Computed values

compound  case  theory  remark  H(298 K) − ΣH(free reactants, 298 K) [kJ/mol]
the reactant complex of the gas-phase reaction H2O + Si(O)(OSiH3)2 → Si(OH)2(OSiH3)2  singlet; second reactant: a molecular model of a silanone, which is an Si=O; surface modeled: silica  ωB97M-V//ωB97X-D3(BJ)  not checked against measurements  -89.1
reactant complex of the gas-phase oxidative addition Rh(C2H4)(acac) + CH3CH2I → Rh(C2H4)(C2H5)(acac)I  singlet; acac: acetylacetonate  PBE0-D3(BJ)//ωB97X-D3(BJ)  not checked against measurements  -105.9
product complex for the gas-phase ligand-exchange reaction GaF₃ + BCl₃ → GaClF₂ + BCl₂F  multiplicity: singlet  PBE0-D3(BJ)//ωB97X-D3(BJ)  not checked against measurements  -122.3
the product complex of the gas-phase ligand exchange SiH2I2 + Al(CH3)3 → SiHI2CH3 + AlH(CH3)2  singlet  PW6B95-D3(BJ)//ωB97X-D3(BJ)  not checked against measurements  -49.0
intermediate along the protonolysis pathway IrF₆(g) + HCl(g) → IrClF₅(g) + HF(g)  quartet, whose only reacting bonds are the old Ir-F and the new H-F  r2SCAN-D4//ωB97X-D3(BJ)  not checked against measurements; strong spin-orbit coupling is left out  82.0
the reactant complex of the gas-phase addition MoO2F2 + HCHO → Mo(HCOO)(OH)F2  singlet  PBE0-D3(BJ)//ωB97X-D3(BJ)  not checked against measurements  -39.3
reactant complex of the gas-phase oxidative addition RhCp + CH3CH2I → Rh(C2H5)CpI  triplet electronic state  PBE0-D3(BJ)//ωB97X-D3(BJ)  not checked against measurements  -100.3
product complex of the gas-phase reaction Ti(N(CH3)2)4 + Si(NH2)4 → Ti(NHSi(NH2)3)(N(CH3)2)3 + HN(CH3)2  singlet; second reactant: a molecular model of an amino group; surface modeled: silicon nitride  PBE0-D3(BJ)//ωB97X-D3(BJ)  not checked against measurements  -42.6
the reactant complex of the gas-phase reaction Si(CH3)3(OCH3) + SiH3OH → Si(CH3)3(OSiH3) + CH3OH  singlet; second reactant: a molecular model of a lone silanol, in its smallest model; surface modeled: silica  ωB97M-V//ωB97X-D3(BJ)  not checked against measurements  -29.2
the product complex of the gas-phase reaction CH3CH2SH + Si(OH)3(Si(OH)3) → SiH(OH)3 + Si(OH)3(SCH2CH3)  singlet; second reactant: a molecular model of an oxygen vacancy, which is an Si-Si bond; surface modeled: silica  PW6B95-D3(BJ)//ωB97X-D3(BJ)  not checked against measurements  -121.7
product complex for the gas-phase ligand-exchange reaction NiCl₂ + Al(CH₃)₃ → Ni(CH₃)Cl + Al(CH₃)₂Cl  triplet electronic state  PBE0-D3(BJ)//ωB97X-D3(BJ)  not checked against measurements  -164.3
reactant complex of the gas-phase abstraction Ru(C2H5)Cp(CO)2 + Cl → Ru(C2H4)Cp(CO)2 + HCl  total electron spin 1/2  PBE0-D3(BJ)//ωB97X-D3(BJ)  not checked against measurements  -90.3
intermediate of the gas-phase reaction HfCpCl3 + Si(NH2)4 → Hf(NH2)Cl3 + Si(NH2)3(cyclo[CHCHCHCHCH])  singlet, with both the old and the new bonds; second reactant: a molecular model of an amino group; surface modeled: silicon nitride  ωB97M-V//ωB97X-D3(BJ)  not checked against measurements  65.4
MoOF₄···NH₃ reactant complex on the gas-phase addition pathway to Mo(NH₂)(OH)F₄  multiplicity: singlet  PW6B95-D3(BJ)//ωB97X-D3(BJ)  not checked against measurements  -52.9
the reactant complex of the gas-phase ligand exchange IrCp(CO)2 + Al(CH3)3 → Ir(CH3)(CO)2 + Al(CH3)2Cp  singlet  PW6B95-D3(BJ)//ωB97X-D3(BJ)  not checked against measurements  -63.5
reactant complex of the gas-phase insertion Pt(CH3)2(cod) + SiCl2 → Pt(SiCl2CH3)(CH3)(cod)  singlet; cod: 1,5-cyclooctadiene  PBE0-D3(BJ)//ωB97X-D3(BJ)  not checked against measurements  -68.5